formula  space group  case  method  remark  surface energy [J/m2]
monoclinic WAs2  C2/m  (100)-oriented surface, thickness t = 8.0 Å  PBE  -  1.14
hexagonal Ta2NbC3  P-62m  (10-11)-oriented surface, thickness t = 5.0 Å  optB88-vdW  doubtful: it includes the strain energy of another functional's geometry  2.38
orthorhombic La3Pb7  Cmmm  (100)-oriented surface, thickness t = 9.5 Å  r2SCAN  -  0.67
hexagonal GaN  -  (10-10)-oriented surface, thickness t = 8.4 Å  MACE-MPA-0 (machine-learned potential)  -  1.49
orthorhombic Ag2CuAl2  Immm  (001)-oriented surface, thickness t = 20.4 Å  PW91  doubtful: it includes the strain energy of another functional's geometry  1.16
NiCuAl3  P3m1  (11-20) surface, 6.1 Å film  PBE  doubtful: it includes the strain energy of another functional's geometry  1.35
orthorhombic PtPdSi2  Pmn21  (100)-oriented surface, thickness t = 7.1 Å  PBEsol  -  1.68
ZnTa2O6  C2  (001) surface, 11.7 Å film  PET-OMAD-S+D3(BJ) (machine-learned potential)  -  1.68